DFT results

Calculations on the (101) surface of Cr2Rh3Zn (P4/mmm) (5.7 Å film) with DFT (r2SCAN) yield a net moment of 1.09 μB/atom.

With Stillinger-Weber (force field), we obtain for Zn3Cd3S2SeTe3 (Cm) a transverse speed of sound in a polycrystal of 2.308 km/s and an elastic Debye temperature of 255.8 K.

Calculations on orthorhombic Al1 In2 Ir2 Ni1 Ti3 (Amm2) with HSE12 yield a density of states within about 0.2 eV of the Fermi level of 0.088 states/eV per atom.

Calculations on TiTa2NbMo4 (R-3m) with hybrid DFT (HSE06) (remark: doubtful: it includes the strain energy of another functional's geometry) yield an energy of formation of -0.12 eV/atom.

Calculations on a neutral Ga-on-Y antisite in SrYZn2Ga2 (P-3m1) (24-atom cell) with DFT (r2SCAN) yield a mean outward shift of the defect site's first shell of neighbours of -0.044 Å and a largest shift of a host atom of 0.064 Å.

Calculations on tetragonal Ag1 Ru1 Sc1 Y1 (P4mm) with r2SCAN+rVV10 (remark: doubtful) yield a mean Fermi velocity of 4.724 10⁵ m/s.

Calculations on the (110) surface of wolframite-type MgMoO4 (P2/c) (3.6 Å film) with TASK yield an electron affinity of 2.52 eV.

Calculations on a neutral U-site vacancy (V_U) in monoclinic Ba2 Ca1 O6 U1 (P2_1/c) (40-atom host supercell) with hybrid DFT (HSE06) (remark: doubtful) yield a calculated widest gap near the Fermi level of 2.318 eV.

Calculations on Y substituting for Ca (next to 3 Ga, 7 In and 3 Pt) in Ca2Pt2In3Ga (Cm) (1 in 8) with PET-OMAD-S (machine-learned potential) yield a substitution energy of -0.32 eV.

With DFT (r2SCAN), we obtain for the (001) surface of Ta2Mn (I4/mmm) (14.5 Å film) a surface energy of 3.35 J/m2.

With DFT-PBEsol, we obtain for CuAgCdSnSe4 (C2) an energy of mixing from Cu2CdSnSe4 and Ag2CdSnSe4 in the I-42m structure of -2.340 meV/atom.

Calculations on monoclinic Ge1 S1 Se1 (P2_1/c) with DFT (LDA) (remark: doubtful: it includes the strain energy of another functional's geometry) yield an energy of formation of -0.25 eV/atom.